Calculated properties

Nb₅TaTe₄ in P4mm, no. 99 by r2SCAN+rVV10, from the Fermi surface → average unscreened plasma frequency 4.19 eV